DFT results

In₃GaN₄ [No. 215] / HSEsol (remark: doubtful: it includes the strain energy of another functional's geometry) / GaN–InN mixing energy (F4̄3m endmembers as reference): 33.11 meV atom⁻¹